First-principles data

| Compound | Space group | Functional | Formation energy [eV/atom] |
|---|---|---|---|
| rhombohedral Bi3AsAl4O12 | #160 | MACE-MPA-0 (machine-learned potential) | -2.20 |